Simulation summary

polar o-ZrO2 with 6.25% of the cations replaced by Sr and 3.12% of the O sites left vacant as compensation, zero stress, one Zr30Sr2O62 SQS supercell, coherent switching path through the t-phase
functional: r2SCAN+rVV10
remark: not checked against measurements; the tetragonal structure is distorted; the reversed state isn't stable
barrier to the t-phase: 22.9 meV per formula unit

polar o-Hf0.5Zr0.5O2 with 9.38% of the cations replaced by Co and 4.69% of the O sites left vacant as compensation, zero stress, one Zr15Hf14Co3O61 SQS supercell, coherent switching path through the t-phase
functional: r2SCAN+rVV10
remark: not checked against measurements; the reversed state isn't stable
barrier to the t-phase: 8.4 meV per formula unit

La,Ti-codoped polar orthorhombic (Pca2_1) ZrO2 with La on 12.5% and Ti on 6.25% of the cation sites and compensating vacancies on 3.12% of the O sites, zero stress, one Zr26La4Ti2O62 SQS supercell, coherent switching path through the t-phase
functional: HSE06 on r2SCAN+rVV10 geometries
remark: not checked against measurements; the polar phase is strongly distorted; the tetragonal structure is distorted; the reversed state isn't stable
barrier to the t-phase: 11.4 meV per formula unit

polar o-ZrO2 with 12.5% of the cations replaced by Y and 3.12% of the O sites left vacant as compensation, zero stress, one Zr28Y4O62 SQS supercell, coherent switching path through the t-phase
functional: HSE06 on r2SCAN+rVV10 geometries
remark: not checked against measurements; a more distorted form of the stress-free polar phase is lower; the reversed state isn't stable
barrier to the t-phase: 6.7 meV per formula unit

polar o-HfO2 with 18.8% of the cations replaced by Lu and 4.69% of the O sites left vacant as compensation, zero stress, one Hf26Lu6O61 SQS supercell, coherent switching path through the t-phase
functional: r2SCAN+rVV10
remark: not checked against measurements; the polar phase is strongly distorted; a more distorted form of the stress-free polar phase is lower; the tetragonal structure is distorted; the reversed state isn't stable
barrier to the t-phase: 20.4 meV per formula unit

polar orthorhombic (Pca21) Hf0.5Zr0.5O2 with Be on 9.38% of the cation sites and compensating vacancies on 4.69% of the O sites, stress-free, one quasi-random Zr15Hf14Be3O61 cell, uniform polarization reversal through the tetragonal structure
functional: HSE06 on r2SCAN+rVV10 geometries
remark: not checked against measurements; the tetragonal structure is distorted; the reversed state isn't stable
barrier to the t-phase: 53.6 meV per formula unit

Al,Ga-codoped polar orthorhombic (Pca2_1) ZrO2 with Al on 3.12% and Ga on 3.12% of the cation sites and compensating vacancies on 1.56% of the O sites, zero stress, one Zr30AlGaO63 SQS supercell, coherent switching path through the t-phase
functional: r2SCAN+rVV10
remark: not checked against measurements; the reversed state isn't stable
barrier to the t-phase: 9.9 meV per formula unit

Y,Ti-codoped polar orthorhombic (Pca2_1) Hf0.5Zr0.5O2 with Y on 12.5% and Ti on 6.25% of the cation sites and compensating vacancies on 3.12% of the O sites, zero stress, one Hf13Zr13Y4Ti2O62 SQS supercell, coherent switching path through the t-phase
functional: r2SCAN+rVV10
remark: not checked against measurements; the reversed state isn't stable
barrier to the t-phase: 30.2 meV per formula unit

polar o-Hf0.5Zr0.5O2 with 18.8% of the cations replaced by Sc and 4.69% of the O sites left vacant as compensation, zero stress, one Hf13Zr13Sc6O61 SQS supercell, coherent switching path through the t-phase
functional: HSE06 on r2SCAN+rVV10 geometries
remark: not checked against measurements; the polar phase is strongly distorted; a more distorted form of the stress-free polar phase is lower; the tetragonal structure is distorted; the reversed state isn't stable
barrier to the t-phase: 12.1 meV per formula unit

polar orthorhombic (Pca21) ZrO2 with La on 6.25% of the cation sites, Gd on 6.25% of the cation sites and compensating vacancies on 3.12% of the O sites, stress-free, one quasi-random Zr28La2Gd2O62 cell, uniform polarization reversal through the tetragonal structure
functional: r2SCAN+rVV10
remark: not checked against measurements; the polar phase is strongly distorted; the tetragonal structure is distorted; the reversed state isn't stable
barrier to the t-phase: 9.0 meV per formula unit

Y,Sc-codoped polar orthorhombic (Pca2_1) ZrO2 with Y on 6.25% and Sc on 6.25% of the cation sites and compensating vacancies on 3.12% of the O sites, zero stress, one Zr28Y2Sc2O62 SQS supercell, coherent switching path through the t-phase
functional: HSE06 on r2SCAN+rVV10 geometries
remark: not checked against measurements; a more distorted form of the stress-free polar phase is lower; the tetragonal structure is distorted; the reversed state isn't stable
barrier to the t-phase: 22.0 meV per formula unit

La,Ti-codoped polar orthorhombic (Pca2_1) Hf0.5Zr0.5O2 with La on 12.5% and Ti on 6.25% of the cation sites and compensating vacancies on 3.12% of the O sites, zero stress, one Hf13Zr13La4Ti2O62 SQS supercell, coherent switching path through the t-phase
functional: r2SCAN+rVV10
remark: not checked against measurements; the tetragonal structure is distorted; the reversed state isn't stable
barrier to the t-phase: 30.8 meV per formula unit

polar orthorhombic (Pca21) HfO2 with Ga on 18.8% of the cation sites and compensating vacancies on 4.69% of the O sites, stress-free, one quasi-random Hf26Ga6O61 cell, uniform polarization reversal through the tetragonal structure
functional: r2SCAN+rVV10
remark: not checked against measurements; the tetragonal structure is distorted; the reversed state isn't stable
barrier to the t-phase: 16.2 meV per formula unit

polar o-Hf0.5Zr0.5O2 with 18.8% of the cations replaced by Yb and 4.69% of the O sites left vacant as compensation, zero stress, one Hf13Zr13Yb6O61 SQS supercell, coherent switching path through the t-phase
functional: HSE06 on r2SCAN+rVV10 geometries
remark: not checked against measurements; the polar phase is strongly distorted; the tetragonal structure is distorted; the reversed state isn't stable
barrier to the t-phase: 15.0 meV per formula unit

La,Sc-codoped polar orthorhombic (Pca2_1) Hf0.5Zr0.5O2 with La on 6.25% and Sc on 6.25% of the cation sites and compensating vacancies on 3.12% of the O sites, zero stress, one Hf14Zr14La2Sc2O62 SQS supercell, coherent switching path through the t-phase
functional: r2SCAN+rVV10
remark: not checked against measurements; the polar phase is strongly distorted; the tetragonal structure is distorted; the reversed state isn't stable
barrier to the t-phase: 23.6 meV per formula unit

Y,Ce-codoped polar orthorhombic (Pca2_1) HfO2 with Y on 12.5% and Ce on 6.25% of the cation sites and compensating vacancies on 3.12% of the O sites, zero stress, one Hf26Y4Ce2O62 SQS supercell, coherent switching path through the t-phase
functional: r2SCAN+rVV10
remark: not checked against measurements; the polar phase is strongly distorted; the tetragonal structure is distorted; the reversed state isn't stable
barrier to the t-phase: 12.9 meV per formula unit